Calculated properties

Crystal	Symmetry	Theory	Remark	ΔHf [eV atom⁻¹]
SrZnAsF	P4/nmm	PBEsol	-	-1.91
Cs2ZnCl4F	P4/mmm	SevenNet-l3i5 (machine-learned potential)	-	-1.60
Cs2PdSe2 (cesium palladium selenide)	Immm, No. 71	r2SCAN	-	-1.06
YCuSe2 (yttrium copper selenide)	P3m1, No. 156	r2SCAN	-	-1.43
Ag2CuPS4	I-4, No. 82	optB88-vdW	doubtful: it includes the strain energy of another functional's geometry	-0.30
ordered SrS0.25Se0.75	Cmmm, No. 65	r2SCAN	-	-2.40
CaBeSbH	P3m1, No. 156	LAK	-	-0.56
Ti3Mn2Fe	P4/mmm	MACE-MPA-0 (machine-learned potential)	-	-0.34
CdGaSbSe	R3m, No. 160	HSE06	-	-0.49
K2CdSiO4	I-4, No. 82	PBEsol	-	-2.05
Mg6TeS5	Cm, No. 8	r2SCAN+D3(BJ)	-	-1.46
GeSnTeSe	Cm, No. 8	vdW-DF-cx	-	-0.29
PtN2O2	R-3m, No. 166	LDA	doubtful: it includes the strain energy of another functional's geometry	-0.47
dehydroxylated pyrophyllite (Al2Si4O11)	P-1, No. 2	HSE06+D3(BJ)	-	-2.97
Zr2SSeTe2	P3m1, No. 156	r2SCAN+D3(BJ)	-	-1.39
CsKScBiSe4	P2/m, No. 10	r2SCAN	-	-1.38
Sn2Pb3Se6	C2	PET-MAD-S 1.6 (machine-learned potential)	-	-0.53
Cu3In3SiSe8	P-4	optPBE-vdW	-	-0.42
intermetallic Sc2Co2RuIr	C2/m, No. 12	PBEsol	-	-0.49
Al3NP2	P63mc, No. 186	PET-OMAD-S (machine-learned potential)	-	-0.59
SrAg4P2 (strontium silver phosphide)	R-3m, No. 166	PET-MAD-S 1.6 (machine-learned potential)	-	-0.35
KGaH2 (potassium gallium hydride)	Cmcm, No. 63	LAK	doubtful: it includes the strain energy of another functional's geometry	-0.35
Mn2C (manganese carbide)	I4/mcm, No. 140	PBEsol	-	0.02
intermetallic TiPdAl	P63/mmc, No. 194	r2SCAN+rVV10	-	-0.69